Q: What does DFT-r2SCAN give for Li on C's site in 3C-SiC (space group F-43m) (charge +1, 2 unpaired electrons, Li relaxed off the site, like an interstitial beside a vacancy)?
A: The Li–Si distance (7th nearest Si among the neighbors of Li and of its original site) is 3.39 Å.